Formula & System & Theory & Remark & TS N···H distance (bond cleavage) [Å] & Transition-state H–O distance for the bond being formed [Å] & abs(ν$_{imag}$) at the TS, rigid slab [cm-1] & net QTAIM charge on the adsorbate in the transition state [e] & ΔZPE‡ (forward) [eV] \\
\hline
reaction NH* + O* → OH* + N* on Si-terminated CoSi2(111) precovered with 9.9 N per nm² & surface cell area 1.12 nm² & rev-vdW-DF2 & the surface itself rearranges; the program warned about an electronic state; the layer rearranges into a higher form than its reference, and a lower one may exist; may include a further rebuilding of the surface & 1.30 & 1.32 & 1305 & -2.81 & -0.16 \\